Simulation summary

the reaction SiClCH3* → CH3* + SiCl* on Co(0001) | rev-vdW-DF2 | C-Si bond length in the transition state (breaking bond): 2.29 angstrom | rigid-slab imaginary frequency at the first-order saddle point, given as a positive number: 204 cm-1 | net atomic Bader charges summed over the adsorbate in the transition state: 0.14 e | zero-point vibrational energy correction to the forward reaction barrier: -0.04 eV
SiCH3* → CH3* + Si* on W(110) | rev-vdW-DF2 | C-Si bond length in the transition state (breaking bond): 2.31 angstrom | rigid-slab imaginary frequency at the first-order saddle point, given as a positive number: 164 cm-1 | net atomic Bader charges summed over the adsorbate in the transition state: -0.44 e | zero-point vibrational energy correction to the forward reaction barrier: -0.07 eV
the reaction cyclo[C(CH2CH3)(Si)CHCHCHCH]* → (EtCp)* + Si* on Ru/Si-terminated CsCl-type RuSi(110) | rev-vdW-DF2 | C-Si bond length in the transition state (breaking bond): 2.51 angstrom | rigid-slab imaginary frequency at the first-order saddle point, given as a positive number: 140 cm-1 | net atomic Bader charges summed over the adsorbate in the transition state: 0.21 e | zero-point vibrational energy correction to the forward reaction barrier: -0.04 eV
surface reaction SiCl2CH3_ads → CH3_ads + SiCl2_ads over Ru(0001) | rev-vdW-DF2 | C-Si bond length in the transition state (breaking bond): 2.23 angstrom | rigid-slab imaginary frequency at the first-order saddle point, given as a positive number: 166 cm-1 | net atomic Bader charges summed over the adsorbate in the transition state: -0.03 e | zero-point vibrational energy correction to the forward reaction barrier: -0.05 eV
SiH3CH3* → CH3* + SiH3* on Si-terminated C54-TiSi2(111) | rev-vdW-DF2 | C-Si bond length in the transition state (breaking bond): 2.27 angstrom | rigid-slab imaginary frequency at the first-order saddle point, given as a positive number: 136 cm-1 | net atomic Bader charges summed over the adsorbate in the transition state: -0.48 e | zero-point vibrational energy correction to the forward reaction barrier: -0.03 eV